Computed values

| Compound | System | Method | Remark | net Ru atom uptake per ALD cycle at 300 °C [atoms/nm²] | net Ru atom uptake per ALD cycle at 400 °C [atoms/nm²] |
|---|---|---|---|---|---|
| AB-type thermal ALD of Ru on Ru(101̄1) (A = Ru(Et)(Cp)(CO)2, B = H₂O) | doses: 10 Pa for 2 s then 100 Pa for 10 s, with 5 s purges | a mean-field microkinetic model on r2SCAN+rVV10//rev-vdW-DF2 (worse than guessing on published processes) | this model missed its lab check; the model has no sink for the precursor's carbon, so any that stays limits growth; self-limited growth | 0.75 | 3.4 |